DFT results

bixbyite indium oxide (No. 206), F_{O}-Zn_{In} associate, charge +1, spin 1/2, on the In site with 6 O at a mean 2.19 Å, about C1 symmetry, nucleus: In with 6 O at 2.17 to 2.22 Å, 2.22 Å from the atom with the most spin
functional: r2SCAN on HSE06 geometries
indium-115 quadrupole coupling constant eQV_zz/h: 141 MHz
spin density integrated over the atom's Voronoi cell: -0.003 electrons